Calculated properties

Within PBEsol, Zr segregated at the Σ5 (210)[001] symmetric tilt grain boundary in bcc Mo (solute coverage of one atom per 0.89 nm²) (remark: only its sign in r2SCAN was checked against measurements) is found to have a Rice-Wang change in the work of separation per solute atom (negative if embrittling) (solute left where the cleavage finds it) of -0.37 eV.